First-principles data

formula & symmetry & functional & E_f [eV/atom] & observed \\
\hline
trigonal CsRbWF6 & P-31c & r²SCAN+U & -2.93 & - \\
trigonal Ba3Te2S & P-3m1 & r²SCAN+rVV10 & -2.20 & - \\
Ba2ZnO2F2 & I4/mmm & DFT (r2SCAN) & -3.02 & - \\
Co3Zn4 & I4/mmm & DFT (r2SCAN) & 0.00 & - \\
cubic Y3Ga3Cr2O12 & Ia-3d & r²SCAN+U & -2.97 & - \\
monoclinic HPO3 & P21/c & r²SCAN+rVV10 & -1.85 & HPO3 (phase not stated): formation enthalpy -948.5 kJ/mol (single crystal, 298 K) \\
tetragonal Y2MgAu3Zn4 & P-4m2 & DFT (r2SCAN) & -0.55 & - \\
orthorhombic MnPd6Ga5 & Cmmm & DFT (r2SCAN) & -0.57 & - \\
tetragonal K2Sc2Sb2O & I4/mmm & r²SCAN+rVV10 & -1.57 & - \\
orthorhombic RbSrInO3 & Cmcm & DFT (r2SCAN) & -2.12 & - \\
tetragonal Ba2SrCaAg & P4/mmm & DFT (r2SCAN) & -0.06 & - \\
monoclinic Cs2Zn4V4O15 & C2/c & DFT (r2SCAN) & -2.29 & - \\